Computed values

compound, system, method, remark, a-axis length [angstrom], lattice constant c [angstrom]
magnesium-doped wurtzite ZnO (33.3% of cation sites), "(0001)-oriented film at 0% biaxial strain, single Zn₃₂Mg₁₆O₄₈ special quasirandom structure", DFT-LDA, not checked against measurements, 3.205, 5.118